| Crystal | Symmetry | System | Theory | Static refractive index in the independent-particle approximation | Δn(ω→0) in the IPA |
|---|---|---|---|---|---|
| KTl₂Ag₃S₃ | R3̄c | gap: HSE06, wavelength: 2000, thickness: 500 | r2SCAN+rVV10 with independent particles and HSE06's gap, at long wavelengths | 2.86 | 0.197 |